compound & symmetry & case & method & remark & result \\
\hline
CO2 adsorption on Si-terminated MnP-type RhSi(011), axes ordered b < a < c & - & - & rev-vdW-DF2 & - & nearest-neighbour O_ads–Si_surf distance 1.74 Å; nearest-neighbour C_ads–Rh_surf distance 2.10 Å; nearest-neighbour C_ads–Si_surf distance 2.41 Å; longest oxygen-carbon bond length in the adsorbate 1.36 Å \\
wurtzite CdSe & P63mc & Cr(i) center & DFT-HSE06 & - & distance between Cr and its nearest neighbor Se in the +2 charge state 2.71 Å; distance between Cr and its nearest neighbor Se in the +1 charge state 2.83 Å \\
Ga–N bond cleavage by aqueous HCl in [Ga(OH)3–NH2]⁻ (a cluster model of GaN in alkaline solution) & - & reactants plus 3 explicit H2O, preformed etchant complex conc. 1 M, incoming group attaches to the metal first & PBE0-D3(BJ)/SMD//B3LYP-D4 & this method missed its lab check; the metal has fewer neighbors than in many solids, so may react far more easily than its film; the metal may hold too few waters; ωB97M-V's barriers on metals are below measured ones & maximum Gibbs energy rise from the reactants or any minimum to a later transition state at 25 °C 36.9 kJ mol⁻¹; log10(k_Eyring/s⁻¹) per bond at 25 °C with 1 mol/L pre-associated etchant 6.3 \\
freestanding ZrO2 membrane with (111) faces and 3 cation layers, derived from the monoclinic P21/c polymorph & - & 2 F in place of one O, substitution density 4 per 49 Å² on each surface & LDA on r2SCAN+rVV10 geometries & not checked against measurements & E_surf (mean of both faces, relative to the crystal and free HF and H2O at 0 K) -0.90 J/m2; energy with respect to the bulk monoclinic (P21/c) phase and isolated HF and H2O molecules at 0 K -460.9 meV per cation; reaction energy ΔEr of the pristine film with HF, releasing H2O, per O replaced by 2 F (negative if favourable) -1.849 eV; absolute difference in E_vac between the top and bottom surfaces 0.00 eV \\